| Compound | Space group | Theory | Remark | Energy of mixing from Rb2AgInBr6 and Rb2AgInCl6 in the Fm-3m structure [meV/atom] |
|---|---|---|---|---|
| Rb2AgInBr3Cl3 | Fmm2 | SCAN | doubtful: it includes the strain energy of another functional's geometry | 4.236 |